At the HSEsol level, La2NiGa3 (Pmm2) shows an average volume per atom of 21.8 Å3/atom.